Al4BAs3Sb2 (R3m), at 1 GPa by DFT-r2SCAN → cell parameter a 4.030 angstrom, unit-cell edge length c 49.85 angstrom, density ρ 4.172 g/cm^3, mean NN distance 2.403 angstrom, distance from arsenic to the closest atom in its first coordination shell 2.071 angstrom, longest center-to-vertex distance in the As coordination polyhedron 2.460 angstrom
La₂PdGa (P4/mmm) by DFT-r2SCAN → cell parameter a 3.672 angstrom, unit-cell edge length c 7.652 angstrom, density ρ 7.305 g/cm^3, mean NN distance 3.204 angstrom
ordered In₀.₅Ga₁.₅Se₂Te (Cm) by DFT-HSE06 → cell parameter a 13.26 angstrom, lattice parameter b 4.062 angstrom, unit-cell edge length c 11.95 angstrom, density ρ 5.075 g/cm^3, mean NN distance 2.453 angstrom, interaxial angle β in the conventional cell 114.5 deg
Sr6ZrO8 (Fm-3m) by DFT-r2SCAN → cell parameter a 10.16 angstrom, density ρ 4.714 g/cm^3, mean NN distance 2.355 angstrom, distance from oxygen to the closest atom in its first coordination shell 2.143 angstrom, longest center-to-vertex distance in the O coordination polyhedron 2.541 angstrom
ordered Hf₀.₂Ti₀.₈S₀.₈Se₁.₂ (P3m1), -1.2% uniaxial strain along [1-100] by r2SCAN+D3(BJ) → cell parameter a 3.501 angstrom, unit-cell edge length c 29.77 angstrom, density ρ 5.071 g/cm^3, mean NN distance 2.500 angstrom, distance from selenium to the closest atom in its first coordination shell 2.533 angstrom, longest center-to-vertex distance in the Se coordination polyhedron 2.623 angstrom
tiemannite (mercuric selenide) by DFT-r2SCAN → cell parameter a 6.193 angstrom, density ρ 7.818 g/cm^3, mean NN distance 2.682 angstrom, distance from mercury to the closest atom in its first coordination shell 2.682 angstrom, longest center-to-vertex distance in the Hg coordination polyhedron 2.682 angstrom; vs experimental value: a = 6.085 Å (tiemannite, synthetic, X-ray diffraction), density 8.25 g/cm³ (sphalerite)
ordered Mg₀.₅Zn₀.₅O (P-6m2), +1.6% uniaxial strain along [1-100] by DFT-r2SCAN → cell parameter a 3.505 angstrom, unit-cell edge length c 4.262 angstrom, density ρ 4.512 g/cm^3, mean NN distance 2.011 angstrom, distance from magnesium to the closest atom in its first coordination shell 2.010 angstrom, longest center-to-vertex distance in the Mg coordination polyhedron 2.131 angstrom
Cs₂CaCd₂S₄ (C2/m), +1.2% uniaxial strain along [100] by DFT-r2SCAN → cell parameter a 16.24 angstrom, lattice parameter b 4.225 angstrom, unit-cell edge length c 8.133 angstrom, density ρ 4.123 g/cm^3, mean NN distance 2.789 angstrom, distance from cadmium to the closest atom in its first coordination shell 2.472 angstrom